Calculated properties

Q: What does HSE give for Al substituting for Pt (12-fold site) in SrPt3P (C2/m) (1 in 18) (remark: doubtful: it includes the strain energy of another functional's geometry)?
A: The substitution energy is 0.15 eV.

Task: estimate the HSE result for a neutral Cr vacancy in V6CrGe (Pm-3) (32-atom cell).
Answer: density of states within about 0.4 eV of the Fermi level 0.683 states/eV per atom

Task: estimate the r²SCAN result for tetragonal TaW5Au2 (P-4m2, tetragonal).
Answer: density of states within about 0.4 eV of the Fermi level 0.778 states/eV per atom

Q: What does TM give for a neutral silver vacancy (VAg) (next to 5 Ag, 5 Al and 2 Y) in monoclinic YAg7Al5 (C2, monoclinic) (26-atom supercell, referenced to the pure elements) (remark: doubtful: it includes the strain energy of another functional's geometry)?
A: The defect formation energy is 1.29 eV.

Task: estimate the r²SCAN result for monoclinic Sr2Cu2BiSb (C2/m, monoclinic).
Answer: mean distance from Bi to its 3 nearest neighbours 2.682 Å and mean distance from Sb to its 3 nearest neighbours 2.594 Å

Task: estimate the r²SCAN result for W substituting for Al in AgAlO2 (P63/mmc) (1 in 8).
Answer: lattice constant a 2.914 Å, lattice constant c 12.44 Å, mean distance from the doped site to its 6 nearest neighbours 2.038 Å and change in volume per atom 3.869 %

Q: What does HSE give for monoclinic Ti15Te11Br (Cm, monoclinic)?
A: The density of states within about 0.4 eV of the Fermi level is 0.574 states/eV per atom.

Task: estimate the r²SCAN+rVV10 result for silicon-site germanium (GeSi) in tetragonal YbOs2Si2 (I4/mmm, tetragonal) (1 out of 10) (remark: doubtful: it includes the strain energy of another functional's geometry).
Answer: substitution energy 0.65 eV